DFT results

Formula & Space group & Case & Functional & Electronic density of states near the Fermi level (within about 0.4 eV) [states/eV per atom] \\
\hline
PdCu2O4 & I41/a & on the lattice of NiCu2O4 & DFT-LDA & 0.413 \\